Calculations on Fe2PtNi9 [Cmmm] with LDA yield a N(E) within ~0.4 eV of EF of 1.113 states/eV per atom, a spin polarisation near the Fermi level of -47.62 % and a highest spin magnetic moment among all atomic sites of 2.713 μ_B.
Calculations on a neutral single vacancy (VBe) in beryllium (Be) [P6₃/mmc, No. 194] (36-atom cell) with PBE yield a N(E) within ~0.4 eV of EF of 0.103 states/eV per atom.
With r2SCAN+SOC, we obtain for a Bi dopant on a Se site (BiSe) (site 4 of 4) in SSe₂TeZr₂ [P3m1, No. 156] (1 in 12) (remark: doubtful) a N(E) within ~0.4 eV of EF of 0.338 states/eV per atom.
With optB86b-vdW, we obtain for Hf2TaNbC4 [C2/m] a N(E) within ~0.4 eV of EF of 0.295 states/eV per atom.